First-principles data

compound & case & functional & r$_{min}$(Pt–Te), charge state q = +1 [angstrom] & platinum displacement from the lattice site in the +1 charge state [angstrom] \\
\hline
CdTe & point defect Pt$_{\mathrm{Cd}}$ & DFT-HSE06 & 2.63 & 0.16 \\